{"formula": "PdCo2CsBr8", "sg": "R-3, #148", "xc": "r2SCAN+U+rVV10", "dNN(Co–Br) [angstrom]": 2.35, "dNN(Pd–Br) [angstrom]": 2.57, "dNN(Cs–Br) [angstrom]": 3.78}
{"formula": "La2Pt2Bi", "sg": "P4/mbm", "xc": "r2SCAN+rVV10", "colour parameter L*": 74, "a*": 3, "CIELAB yellow-blue coordinate b*": -3, "colour coordinate C* (CIELAB)": 4}
{"formula": "GaAg5La6", "sg": "Immm, #71", "xc": "r²SCAN", "interband part of Im ε(ω) at a photon energy of 0.5 eV": 77, "interband part of Im ε(ω) at a photon energy of 0.75 eV": 38, "interband part of Im ε(ω) at a photon energy of 1 eV": 25, "interband part of Im ε(ω) at a photon energy of 1.25 eV": 24, "interband part of Im ε(ω) at a photon energy of 1.5 eV": 20, "interband part of Im ε(ω) at a photon energy of 2 eV": 13}
{"formula": "PdRhFe2", "sg": "P4/mmm, #123", "xc": "r²SCAN", "electric field gradient Vzz at Fe [×10²¹ V/m²]": -0.76, "EFG asymmetry parameter η at the Fe site": 0.00, "electric field gradient Vzz at Rh [×10²¹ V/m²]": 1.30, "EFG asymmetry parameter η at the Rh site": 0.00, "electric field gradient Vzz at Pd [×10²¹ V/m²]": -0.68, "EFG asymmetry parameter η at the Pd site": 0.00}
{"formula": "La6P2Te3Se", "sg": "C2/m", "xc": "HSE06", "calculated energy band gap [eV]": 0.00}
{"formula": "Sr2O2F2", "sg": "C2/m, #12", "xc": "r²SCAN", "electron DOS effective mass [m_e]": 2.6, "Nc at 300 K [cm^-3]": 1e+20, "gap to the next-higher conduction band [eV]": 1.39, "hole effective mass [m_e]": 3.1, "mh* (DOS) [m_e]": 5.5, "effective density of states at the valence band edge at 300 K [cm^-3]": 3.2e+20}
{"formula": "MnSe2O5", "sg": "Pbcn, #60", "xc": "r2SCAN+U", "E_hull [meV/atom]": 0.0, "ρ_calc [g/cm3]": 4.22, "expt.": "density 4.2 g/cm³ (ZnSe2O5 type, single crystal)"}
{"formula": "SnFe10Ba3O20", "sg": "C2/m, #12", "xc": "HSE06", "largest sphere-integrated Fe moment magnitude [μB]": 4.02}
{"formula": "TlSe2F9", "sg": "P-1, #2", "xc": "r2SCAN+rVV10", "average Tl Bader charge [e]": 0.94, "average Se Bader charge [e]": 2.46, "average F Bader charge [e]": -0.65}
{"formula": "K3SmGa3B12S12I", "sg": "P6322", "xc": "r²SCAN", "splitting of the top two valence bands [eV]": 0.00}
{"formula": "Al2AgMgBa", "sg": "Imm2, #44", "xc": "r²SCAN", "electric field gradient Vzz at Ba [×10²¹ V/m²]": 4.59, "EFG asymmetry parameter η at the Ba site": 0.85, "absolute value of the nuclear quadrupole coupling constant of barium [MHz]": 26.2, "highest-frequency Ba NQR line [MHz]": 14.6, "electric field gradient Vzz at Mg [×10²¹ V/m²]": -0.54, "EFG asymmetry parameter η at the Mg site": 0.14}
{"formula": "TaTi2BiO8", "sg": "C2/m, #12", "xc": "r²SCAN", "bulk elastic modulus [GPa]": 102}
{"formula": "SrLaMg2Co", "sg": "P4/mmm", "xc": "r²SCAN", "remark": "metallic, and in good metals electrons carry most of the heat", "B/G ratio": 1.48, "compressional wave velocity [km/s]": 4.08, "sound velocity vT (shear mode) [km/s]": 2.44, "average speed of sound [km/s]": 2.70, "Debye temperature TD [K]": 263, "minimal lattice thermal conductivity (k_min) [W m⁻¹ K⁻¹]": 0.54}
{"formula": "NiNbP2", "sg": "Pnma, #62", "xc": "r²SCAN", "remark": "metallic, and in good metals electrons carry most of the heat", "electronic part of the thermal conductivity at 300 K derived from the electrical resistivity via the W–F law [W m⁻¹ K⁻¹]": 19, "B/G ratio": 1.73, "compressional wave velocity [km/s]": 7.10, "sound velocity vT (shear mode) [km/s]": 4.05, "average speed of sound [km/s]": 4.50, "Debye temperature TD [K]": 560, "minimal lattice thermal conductivity (k_min) [W m⁻¹ K⁻¹]": 1.5}
{"formula": "La2Al3Si", "sg": "Pmm2", "xc": "r²SCAN", "lanthanum 5d occupation number per atom": 2.2, "La 5d-band center vs. EF (occupied states) [eV]": -1.73, "lanthanum 4f occupation number per atom": 0.1, "La 4f-band center vs. EF (occupied states) [eV]": -1.65, "aluminum 3p occupation number per atom": 2.2, "Al 3p-band center vs. EF (occupied states) [eV]": -2.37}
{"formula": "BiMgMnO6", "sg": "P-1", "xc": "r²SCAN", "electron DOS effective mass [m_e]": 1.7, "Nc at 300 K [cm^-3]": 5.6e+19, "CB1–CB2 separation within the CBM spin channel [eV]": 0.00, "E_CBM(opposite spin) − E_CBM [eV]": 1.45, "hole effective mass [m_e]": 2.1, "mh* (DOS) [m_e]": 1.6}